C$_8$H$_4$I$_2$O$_2$ (space group C2/c), on the lattice of C8H4Br2O2
functional: r2SCAN+D3(BJ)
avg. NN distance r$_{NN}$: 1.304 angstrom
average distance from the I site to its first coordination shell: 2.059 angstrom

Hf$_2$Ru$_3$Ni$_4$ (space group C2/m)
functional: r²SCAN
average DOS within approximately ±0.2 eV of the Fermi level: 0.750 states/eV per atom

Ta6CrOsRu4 (space group Immm)
functional: PET-OMat-S (machine-learned potential)
Voigt–Reuss–Hill shear modulus: 47.03 GPa
isotropic Young's modulus in the Voigt–Reuss–Hill (VRH) scheme: 132.5 GPa
ν$_{VRH}$: 0.409
polycrystalline longitudinal elastic wave velocity v$_l$: 4.487 km s⁻¹
polycrystalline transverse sound velocity: 1.761 km s⁻¹
elastic Debye temperature θ$_D$: 236.8 K

Ga$_2$B$_3$N$_3$P$_2$ (space group I-4m2)
functional: HSE06
average DOS within approximately ±0.2 eV of the Fermi level: 0.201 states/eV per atom

Zr$_2$AgNi$_3$In$_2$ (space group P-4m2)
functional: PBEsol
average DOS within approximately ±0.2 eV of the Fermi level: 0.664 states/eV per atom
Voigt–Reuss–Hill shear modulus: 48.95 GPa
isotropic Young's modulus in the Voigt–Reuss–Hill (VRH) scheme: 132.1 GPa
elastic constant C$_{11}$: 226.3 GPa
elastic constant C$_{12}$: 86.00 GPa
elastic constant C$_{13}$: 127.5 GPa

CuSbTe$_3$ (space group Cmc2$_1$)
functional: PBEsol
crystal density: 6.261 g/cm^3
avg. NN distance r$_{NN}$: 2.676 angstrom
length of lattice vector a: 4.303 angstrom
lattice parameter b: 19.27 angstrom
c lattice constant: 7.271 angstrom
Sb-site bond length averaged over the 6 nearest neighbours: 3.078 angstrom

Co$_2$Al$_2$Sn (space group P-3m1)
functional: WC
remark: doubtful: it includes the strain energy of another functional's geometry
formation energy from the elements: -0.3 eV/atom

Co$_3$Cu$_2$AgIn$_2$ (space group R3m)
functional: PBEsol
average volume per atom: 14 Å^3/atom

VNbWRu$_3$ (space group P4mm)
functional: LDA (VWN)
average DOS within approximately ±0.2 eV of the Fermi level: 0.974 states/eV per atom

Ni$_4$AgSe$_8$ (space group F-43m), +2.4% uniaxial strain along [111], other dimensions held
functional: r²SCAN
average DOS within approximately ±0.4 eV of the Fermi level: 0.562 states/eV per atom
energy difference ΔE with respect to the unstrained lattice: 3.452 meV atom⁻¹
applied uniaxial stress (σ > 0 for tension): 2.278 GPa

Ca$_2$AgBiS$_4$ (space group P2/m)
functional: AM05
reciprocal of the direction-averaged inverse hole effective mass: 0.507 m₀

Pb3Zn2Sn3S8 (space group Cm), on the lattice of Pb3Cd2Sn3S8
functional: HSE06
calculated lowest direct band-gap energy E$_{dir}$: 1.064 eV

Fe$_2$Sn (space group P-3m1)
functional: PBEsol
average DOS within approximately ±0.2 eV of the Fermi level: 1.096 states/eV per atom
spin polarisation near the Fermi level: -44.94 %
highest spin moment of any atom: 2.624 μ_B

LiTlTiF6 (space group P312), +3% biaxial strain in the (0001) plane
functional: PBEsol
energy difference ΔE with respect to the unstrained lattice: 3.606 meV atom⁻¹
average of the two in-plane principal stresses (tension taken as positive): 1.509 GPa

Cu$_6$SbSn (space group P-6m2)
functional: SevenNet-l3i5 (machine-learned potential)
remark: without LO-TO splitting
ω$_{max}$(Γ): 204 cm^-1

CdHfF$_6$ (space group Fm-3m)
functional: r2SCANh
strong-absorption onset (α = 10 μm⁻¹): 8.713 eV
reflectance R at λ = 589 nm: 2.527 %
refractive index at 589 nm: 1.378
imaginary part of the refractive index at 589 nm: 0.000
refractive index at 193 nm: 1.474
imaginary part of the refractive index at 193 nm: 0.000

CsSnBiBr$_6$ (space group P-31c)
functional: r²SCAN
average volume per atom: 44 Å^3/atom

CF$_5$NS$_2$ (space group P-1), at 4.5 GPa
functional: r2SCAN+D3(BJ)
calculated E$_g$: 3.3 eV

KMgCl$_3$ (potassium magnesium chloride) (space group Pm-3m)
functional: HSE06
bulk modulus: 34 GPa

BaPbTi2O6 (space group Amm2)
functional: r²SCAN
average volume per atom: 13 Å^3/atom

CoAu$_3$C$_6$N$_6$ (space group P-31m)
functional: r²SCAN
remark: doubtful: two programs disagree under PBEsol
average volume per atom: 18 Å^3/atom

Ag$_3$Cd$_2$AsO$_6$ (space group C2/m), +3.6% shear strain between [010] and [100]
functional: SCAN
calculated lowest direct band-gap energy E$_{dir}$: 0.382 eV

Ti$_5$Al (space group Cmmm), -0.8% biaxial strain in the (001) plane
functional: PET-MAD-S 1.6 (machine-learned potential)
average volume per atom: 17 Å^3/atom

MnAg5 (space group Cmmm)
functional: MACE-MPA-0 (machine-learned potential)
formation energy from the elements: 0.1 eV/atom